With r²SCAN, we obtain for Be5Se2Te3 in I-4m2 (at 12 GPa) a change in cell volume of -12.90 %.